First-principles data

At the DD-PBE0 on HSE06 geometries level, F on O's site next to a vacancy of O in hexagonal La2O3 (space group P-3m1) (charge -3, spin 1, on the O site with 6 La at a mean 2.73 Å and the O site with 4 La at a mean 2.39 Å, about C1 symmetry, nucleus: La with 6 O at 2.41 to 3.16 Å, 3.75 Å from the atom with the most spin) (remark: hardly checked against measurements for such a metal; the ground state is unsure; the orbital term is left out, and may be large; the isotropic part lacks core polarization) shows an isotropic ¹³⁹La hyperfine coupling a of 41.3 MHz and an axial ¹³⁹La hyperfine coupling b (A∥ = a + 2b) of 5.65 MHz.